Within r²SCAN, rhombohedral holmium oxide fluoride is found to have an average self-force constant of Ho of 249 N/m, an average self-force constant of O of 200 N/m and an average self-force constant of F of 105 N/m.

calcium tantalum oxynitride (CaTaO2N) [Pmc21] was studied in r²SCAN, where its average self-force constant of Ca equals 112 N/m, its average self-force constant of Ta equals 452 N/m, its average self-force constant of O equals 188 N/m and its average self-force constant of N equals 278 N/m.

titanium tin sulfide (TiSnS3) [Pnma] was studied in r²SCAN+rVV10, where its average self-force constant of Ti equals 125 N/m, its average self-force constant of Sn equals 87 N/m and its average self-force constant of S equals 119 N/m.

Within r²SCAN, Na2YbGeO4 [I-42m] is found to have an average self-force constant of Na of 66 N/m, an average self-force constant of Yb of 191 N/m, an average self-force constant of Ge of 520 N/m and an average self-force constant of O of 195 N/m.